DFT results

Calculations on the surface reaction CH2CHCH_ads → CHCHCH_ads + H_ads on single-crystal Rh(211) with harmonic transition-state theory on optB88-vdW//rev-vdW-DF2 (remark: the same calculation in rev-vdW-DF2 missed its lab check on barriers) yield a log10 k_f(200 °C) in s⁻¹ of 8.3, a log10 k_f(300 °C) in s⁻¹ of 9.2, a log10 k_f(400 °C) in s⁻¹ of 9.7 and a log10 of the reverse reaction rate per site in s⁻¹ at unit coverages and 300 °C of 6.3.
With DFT-HSE06, we obtain for germanium at the zirconium position in monoclinic O2Zr (each chemical potential set to the energy per atom of the pure element) (remark: a hybrid suits this metal reservoir poorly; not checked against measurements) a formation energy with the Fermi level at midgap of 7.03 eV, a stable charge state q at midgap E_F of 0.00 e, a defect formation energy at the valence band maximum (q = +2) of 4.98 eV, a defect formation energy at the valence band maximum (q = 0) of 7.03 eV and a defect formation energy at the valence band maximum (q = -2) of 14.57 eV.